DFT results

r2SCAN+rVV10 run on glassy HfF4, ligand transfer F* + SiHCl(CH3)2 → H* + SiFCl(CH3)2, which hands H to a top Hf atom (originally bonded to 6 F), 1.39 nm² cell (remark: one site of one small amorphous model) finished: length of the newly formed H-Hf bond in the product = 1.83 angstrom